Simulation summary

At the DFT-r2SCAN level, AlAgGeSe4 in #82 shows an electronic contribution to the dielectric constant of 6.45, a lowest optical phonon frequency at Γ of 46 cm⁻¹ and a top of the phonon spectrum at Γ with the LO–TO correction applied of 371 cm⁻¹. According to DFT-r2SCAN, the beryllium indium selenide BeIn2Se4 in #121 has an electronic contribution to the dielectric constant of 6.69, a lowest optic-mode frequency ω_opt,min of 71 cm⁻¹, a top of the phonon spectrum at Γ with the LO–TO correction applied of 490 cm⁻¹, a maximum principal refractive index n_max of 2.59 and a mean Born effective charge Z* of indium of 2.91 e. According to DFT-r2SCAN, potassium dichloroargentate in #31 has an electronic contribution to the dielectric constant of 3.02, a lowest optical phonon frequency at Γ of 34 cm⁻¹, a top of the phonon spectrum at Γ with the LO–TO correction applied of 214 cm⁻¹ and an average frequency ω_avg of the polar lattice vibrations of 80 cm⁻¹. At the DFT-r2SCAN level, KMgBr3 in Cmcm shows an electronic contribution to the dielectric constant of 3.10. At the DFT-r2SCAN level, zirconium triselenide in #11 shows an electronic contribution to the dielectric constant of 9.31. According to DFT-r2SCAN, CdAsS3 in #12 has an electronic contribution to the dielectric constant of 6.14. According to DFT-r2SCAN, the lead tin sulfide PbSnS2 in #26 has an electronic contribution to the dielectric constant of 11.91. At the DFT-r2SCAN level, vanadia in #5 shows an electronic contribution to the dielectric constant of 5.65, a lowest optic-mode frequency ω_opt,min of 68 cm⁻¹, a top of the phonon spectrum at Γ with the LO–TO correction applied of 1091 cm⁻¹, a maximum principal refractive index n_max of 2.63 and a largest principal Born effective charge of V of 9.38 e. In the lab, V2O5 (Pmmn) shows an electronic permittivity of 4.